- F-for-O substitution in amorphous Ga-Zn oxide with 1 Ga to every 1 Zn, mean over sites: DFT-r2SCAN (remark: a learned potential made the glass; not checked against measurements; a lower hop is often missed; one hop doesn't show how mobile it is) lowest single-hop barrier (charge +1, F moves to another place) 1.51 eV